Formula	Symmetry	System	Method	Remark	Result
MnFePd2	Pmmm	-	DFT (PBEsol)	-	volume per atom 13 Å^3/atom
CuMn7C2	P4/mmm	-	MACE-MPA-0 (machine-learned potential)	-	formation energy from the elements 0.1 eV/atom
beta-tin selenide	-	+1% (010) biaxial strain	rev-vdW-DF2	without LO-TO splitting	top zone-centre optical mode 162 cm⁻¹
MnRhAsBi	P3m1	-	PET-OMat-S (machine-learned potential)	-	compression modulus 73 GPa